r²SCAN+rVV10 predicts that an Ag(001) top electrode / P4mm PbTiO₃(001) / SrO-terminated SrRuO₃(001) bottom electrode stack under short-circuit conditions (17 cation planes thick, ending in TiO2, cubic perovskite SrRuO3 and fcc Ag strained to fit the film, abrupt single-domain model, polarized away from the top interface, reached by spontaneous reversal from the opposite polarity, at the interface that the polarization points away from) (remark: not checked against measurements; the top electrode is strained by up to 5.0%) has a surface density of contacts between the film's O and the electrode's Ag of 13.3 per nm², a closest O(film)···Ag(electrode) contact of 2.27 angstrom, an average O(film)–Ag(electrode) contact distance of 2.27 angstrom, a surface density of contacts between the film's Ti and the electrode's Ag of 26.6 per nm², a closest Ti(film)···Ag(electrode) contact of 3.22 angstrom and an average Ti(film)–Ag(electrode) contact distance of 3.22 angstrom.